First-principles data

## Hf₂CoPt (space group P2₁/m, monoclinic)
r2SCAN results
mean separation ⟨d⟩ between platinum and its 9 closest neighbors: 2.758 Å